Compound & Functional & C-H distance in the transition state (breaking bond) [Å] & H-O distance in the transition state (forming bond) [Å] & Magnitude of the transition state's imaginary frequency (rigid slab) [cm-1] & Net Bader charge on the adsorbate in the transition state [e] & Zero-point correction to the forward barrier [eV] \\
\hline
the reaction CH3* + O* → CH2* + OH* on Ru(10-15) & rev-vdW-DF2 & 1.38 & 1.27 & 1461 & -1.04 & -0.16 \\